Q: What does HSE06 give for a CaZnAsH(11-20) slab (R-3m) (10.2 Å film)?
A: The VBM depth below vacuum is 4.5 eV.

Q: What does MS-B86bl give for the (11-20) surface of SrAuAs (P-6m2) (4.4 Å film)?
A: The VBM depth below vacuum is 3.0 eV.

Task: estimate the r²SCAN+D3(BJ) result for vanadium at the Ti position in a sheet of TiS2I2 (1 in 8).
Answer: VBM depth below vacuum 6.0 eV

Q: What does HSE06 give for an AlSiCN(11-20) slab (P3m1) (10.8 Å film)?
A: The VBM depth below vacuum is 5.8 eV.